We ran HSE06 on a Ga vacancy with added H near the interface of amorphous Al2O3 on amorphous InGaZnO4 (2.2 Å into the amorphous InGaZnO4 from interface 1) (remark: one site in one model; the passivant doesn't stay bonded at the defect; includes a wider rearrangement of the stack; an unsure charge correction; its depth differs with its charge; this method missed its lab check) and found that its Fermi level above the amorphous InGaZnO$_{4}$ VBM at which charge states +4 and +2 have equal formation energy is 1.09 eV.